Simulation summary

Crystal & Space group & Method & Remark & Energy of mixing ΔE$_{mix}$ (reference states: NaAgIn$_2$Te$_4$ and NaAgGa$_2$Te$_4$, both in space group I$\bar{4}$2m) [meV atom⁻¹] \\
\hline
NaAgInGaTe$_4$ & I$\bar{4}$, no. 82 & PBEsol0 & doubtful: it includes the strain energy of another functional's geometry & -1.816 \\